Calculated properties

r2SCAN+rVV10 run on perovskite phase of KTaO3, (110) film at +2% biaxial strain, space group Cmm2 (remark: not checked against measurements) finished: average length of the bonds to potassium = 2.837 Å, minimum bond length around K = 2.779 Å, effective coordination number (ECoN) of K = 11.9, maximum displacement d_max of K from its ideal site = 0.06 Å, average length of the bonds to tantalum = 1.997 Å, minimum bond length around Ta = 1.917 Å